First-principles data

β-Ga2O3 (No. 12), N incorporated on the O sublattice complexed with a Ga monovacancy, CN(Ga site) = 4 O at 1.84 Å on average, CN(O site) = 3 Ga at 1.91 Å on average, total moment 1 μ_B in the +3 charge state and 0 μ_B in the +2 charge state, using the metastable structure of the +2 charge state
functional: DFT-HSE06
remark: one charge is never the lowest (negative U); the same atoms are lower as another defect; it has rearranged away from the named sites; such energies were too low in their lab check
vertical emission energy for radiative electron capture at charge state +3: 0.40 eV